Crystal, Case, Method, Remark, Weakening of adsorption relative to the clean surface (positive if weaker) [eV]
Al(CH3)3* on Rh(111) at an acac precoverage of 1.3 nm⁻², "1.57 nm² cell, acac: acetylacetonate", rev-vdW-DF2, this method missed its lab check on clean surfaces; the clean surface's cell may differ in width, 0.06
C2H4 adsorbed on Ir(211) precovered with 4.4 CO per nm², 1.82 nm² cell, r2SCAN+rVV10//rev-vdW-DF2, the same calculation in rev-vdW-DF2 missed its lab check on clean surfaces; the clean surface's cell may differ in width, 0.27
"HCHO* on C6H6-precovered Mo(110), 1.7 C6H6 nm⁻²", slab area 1.75 × 10⁻¹⁴ cm² per cell, rev-vdW-DF2, this method missed its lab check on clean surfaces; the clean surface's cell may differ in width, 0.00
adsorbed SiH3SiH2SiH2 on the Si-terminated tetragonal-phase MoSi2(112) slab with a preadsorbed (CH3)3CN coverage of 2.4 nm⁻², slab area 1.65 × 10⁻¹⁴ cm² per cell, RPBE//rev-vdW-DF2, the same calculation in rev-vdW-DF2 missed its lab check on clean surfaces; the clean surface's cell may differ in width, 0.90